Simulation summary

* cubic BaTiO3 (space group Pm-3m): r²SCAN with the gap of HSE06, with independent particles film's extinction coefficient k at 248 nm 1.04, film's refractive index n at 248 nm 2.93
* Sc$_{7}$ZrN$_{8}$ (space group Fm$\bar{3}$m, cubic): r²SCAN, with independent particles film's extinction coefficient k at 248 nm 1.10, film's refractive index n at 248 nm 2.60